DFT results

YAlO3 (R-3c) | optB88-vdW | total-energy difference E − E_Pm-3m: -99.08 meV atom⁻¹